Computed values

Q: What does r2SCAN+rVV10//rev-vdW-DF2 give for cyclo-CH(O)CHCHCHCH adsorbed on Rh(211) (remark: the same calculation in rev-vdW-DF2 missed its lab check; the slab's lower magnetic state isn't used)?
A: The formation energy taking H₂O(g), CH₄(g) and H₂(g) as reference states is 4.97 eV.

Q: What does HSE give for V_O near the Al₂O₃/4H-SiC(0001) interface (0.5 Å into the amorphous Al2O3 from interface 2, the C face, (000-1), of 4H-SiC against Al2O3, at a site bonded to 1 Al + 1 C, Fermi level at the VBM of 4H-SiC, against O2 molecules) (remark: one site in one model; not checked against measurements)?
A: The E^f (q = +1) is 2.48 eV and the E^f (q = 0) is 2.51 eV.

Task: estimate the optB88-vdW//rev-vdW-DF2 result for cyclo-CH₂CH₂CHCHCH adsorbed on Mo(111) (remark: the same calculation in rev-vdW-DF2 missed its lab check).
Answer: energy of formation from CH₄(g) and H₂(g) 3.52 eV

Q: What does DD-PBE0 give for fluorine incorporated in place of oxygen in the amorphous InGaZnO₄ network (mean across sites, EF at CBM, reservoirs ½F₂ and ½O₂) (remark: a learned potential made the glass; not checked against measurements; some sites trap no further electrons)?
A: The defect formation energy E^f[X^q] for q = +1 is -0.43 eV.

Q: What does rev-vdW-DF2 give for cyclo[C(CHCH2)CCHCHCH] adsorbed on Ru(10-15) (remark: this method missed its lab check)?
A: The energy of formation from CH₄(g) and H₂(g) is 5.05 eV.

Task: estimate the HSE result for interstitial H in amorphous In-Ga-Zn oxide (In:Ga:Zn = 2:1:1) (mean over sites, Fermi level at the conduction band minimum, against ½H2) (remark: a learned potential made the glass; not checked against measurements).
Answer: defect formation energy E^f[X^q] for q = +1 -0.81 eV and ΔEf for q = -1, considering only hydridic H for q = -1 1.26 eV

Q: What does PBEsol on r2SCAN geometries give for a neutral titanium monovacancy (V_Ti) in NTi₂ (P4₂/mnm, no. 136) (remark: not checked against measurements)?
A: The defect formation energy with the Ti chemical potential set to bulk Ti is 4.10 eV.

Q: What does RPBE//rev-vdW-DF2 give for the Al-terminated Al₃Ta(110) surface with adsorbed Al(CH₃CH(CH₂)CH₃)Br (remark: the same calculation in rev-vdW-DF2 missed its lab check)?
A: The energy of formation from Al(s), HBr(g), CH₄(g) and H₂(g) is 1.68 eV.

Task: estimate the HSE result for F on O's site in amorphous Ga-Zn oxide (Ga:Zn = 5:1) (at an O site originally bonded to Ga at 1.82 Å, Ga at 1.84 Å, Ga at 1.95 Å, Fermi level at the conduction band minimum, against ½F2 and ½O2) (remark: a learned potential made the glass; not checked against measurements; one site in one model; may include the glass's own relaxation; the ion has left its site, so it's more like an interstitial near a neutral vacancy).
Answer: defect formation energy E^f[X^q] for q = -1 0.29 eV

Q: What does HSE give for F on O's site in amorphous In-Ga-Zn oxide (In:Ga:Zn = 2:3:1) (at an O site originally bonded to Ga at 1.87 Å, In at 2.12 Å, In at 2.14 Å, Fermi level at the conduction band minimum, against ½F2 and ½O2) (remark: a learned potential made the glass; not checked against measurements; one site in one model; includes a lasting rearrangement of the glass)?
A: The defect formation energy E^f[X^q] for q = -1 is -0.58 eV.

Q: What does RPBE//rev-vdW-DF2 give for BH₂/Ir(211) (remark: the same calculation in rev-vdW-DF2 missed its lab check; some starts fell apart, so it may be short-lived)?
A: The energy of formation from BH₃(g) and H₂(g) is -2.01 eV.

Task: estimate the rev-vdW-DF2 result for N/Ti-terminated TiN(100) with adsorbed TiNBr₂ (remark: this method missed its lab check).
Answer: energy of formation from Ti(s), HBr(g), NH₃(g) and H₂(g) -4.70 eV

Task: estimate the DD-PBE0 result for hydrogen-occupied oxygen vacancy (one H) in a-In-Ga-Zn-O, metal atomic ratio In:Ga:Zn = 5:1:6 (mean across sites, EF at CBM, reservoirs ½O₂ and ½H₂) (remark: a learned potential made the glass; not checked against measurements).
Answer: defect formation energy E^f[X^q] for q = +1 2.96 eV

Q: What does r2SCAN+rVV10//rev-vdW-DF2 give for CHCHC(CHC)CHC adsorbed on Ni(111) (remark: the same calculation in rev-vdW-DF2 missed its lab check)?
A: The energy of formation from CH₄(g) and H₂(g) is 9.00 eV.

Q: What does r2SCAN+rVV10//rev-vdW-DF2 give for Al/Ni-terminated NiAl(110) with adsorbed CH₃C(CH)NH (remark: the same calculation in rev-vdW-DF2 missed its lab check)?
A: The formation energy taking CH₄(g), NH₃(g) and H₂(g) as reference states is 2.97 eV.

Q: What does RPBE//rev-vdW-DF2 give for Al(CH₂CHCH₂)(N(CH₃)₂) adsorbed on Al/Ir-terminated IrAl(110) (remark: the same calculation in rev-vdW-DF2 missed its lab check)?
A: The energy of formation from Al(s), CH₄(g), NH₃(g) and H₂(g) is 4.15 eV.